First-principles data

[r2SCAN+rVV10//rev-vdW-DF2] reaction Ti(cyclo[CCHCHCHCH])(CH3)2(Cp)* → Ti(CH3)2(Cp)* + cyclo[CCHCHCHCH]* on Si-terminated C54-TiSi2(111) (remark: the same calculation in rev-vdW-DF2 missed its lab check; the path may rise further; only an estimate, as no saddle converged): activation energy from the adsorbed reactant = 0.97 eV
[r2SCAN+rVV10//rev-vdW-DF2] MoNF4* → MoNF3* + F* on the Mo/N-terminated β-Mo2N(001) surface (remark: the same calculation in rev-vdW-DF2 missed its lab check; the barrier may be too low, as DFT didn't follow the whole path): activation energy from the adsorbed reactant = 0.33 eV